First-principles data

## tetragonal ScAg₈Zn₄ (I4/mmm)
r²SCAN results
Sc 3d partial density of states at the Fermi level per eV per Sc atom: 1.50
Ag 4d partial density of states at the Fermi level per eV per Ag atom: 0.045
Zn 3d partial density of states at the Fermi level per eV per Zn atom: 0.007